When Ba2SbCl [No. 166] is calculated with DFT (r2SCAN), the pressure dependence of the mean index of refraction d⟨n⟩/dP is 69.48 10⁻³ per GPa, the maximum stress-optic constant C is 85.95 per TPa, the max. AOFM for longitudinal acoustic waves is 378.4 10⁻¹⁵ s³/kg and the max. Brillouin FOM (n⁷p²/ρv) is 2386.6 10⁻⁹ m² s/kg.